the transition state for diffusion of Si into the Al-terminated Al3Ti(110) surface, 1.4 Si atoms/nm², between its most stable site on the surface and that up to 2.15 Å deep
functional: rev-vdW-DF2
remark: the saddle leads to a state with a displaced host atom
Si height above the topmost atoms of the clean surface: -0.91 angstrom
distance between Si and the closest Al atom: 2.34 angstrom
distance between Si and the closest Ti atom: 2.72 angstrom
Bader effective charge of Si: -2.42 e

the transition state for diffusion of Si into the Cu(100) surface, 1.7 Si atoms/nm², between its most stable site on the surface and that 2.15 to 4.3 Å deep
functional: rev-vdW-DF2
remark: a whole plane shifted sideways, so it may depend on the slab's size; the saddle leads to a state with a displaced host atom
Si height above the topmost atoms of the clean surface: -3.89 angstrom
distance between Si and the closest Cu atom: 2.14 angstrom
Bader effective charge of Si: 0.56 e